First-principles data

[HSE06 on r2SCAN geometries] amorphous InGaZnO4 of low density (5.24 g/cm³), O atom (bonded to 1 In and 2 Ga at 1.82 to 2.29 Å), defect-free, quenched sample 3 (remark: such values missed their lab check; a learned potential made the glass): C_Q(¹⁷O) = 4.90 MHz